{"compound": "bare monoclinic ZrO2(-111)", "system": "surface Zr atom (bonded to 6 O and H; 0.9 Å below the adsorbate-free surface's top heavy atom) beside intact adsorbed SiH3(NiPr2), coverage 0.75 per nm²", "method": "r²SCAN on r²SCAN+rVV10 geometries", "Bader charge on Zr in the ground state [e]": 2.59, "Bader charge of Zr with the core hole (hole charge included) [e]": 2.61}